Simulation summary

HSE06 run on strontium europium magnesium oxide Sr7EuMg8O16 (No. 6) finished: calculated band gap = 1.86 eV